DFT results

| Formula | System | Theory | Remark | k$_{B}$ T² d ln k/dT for the reaction from the adsorbed state at 250 °C [eV] | log₁₀ of the Arrhenius prefactor for the surface reaction starting from the adsorbed state, in s⁻¹, at 250 °C | log10 k$_{fwd}$ (k$_{fwd}$ in s⁻¹, adsorbed reactant) at 250 °C | log10 of the site-normalized forward reaction rate in s⁻¹ at 250 °C, treating the reaction as irreversible |
|---|---|---|---|---|---|---|---|
| clean (110) facet of W | reaction Mo(NtBu)2(NMe2)2 → Mo(NtBu)2(NMe2)* + NMe2* (Mo(NtBu)2(NMe2)2 = bis(tert-butylimido)bis(dimethylamido)molybdenum) at a full inhibitor layer of acetylacetone (enol) (bound by Hacac → C5H7O2* + ½ H2; 2.7 per nm²), less one molecule per cell,, A = 1.48 nm², P = 10 Pa | transition-state theory on r2SCAN+rVV10 | not checked against measurements; its electronic state is in doubt; with estimated vibrations | 1.03 | 13.1 | 3.1 | -7.1 |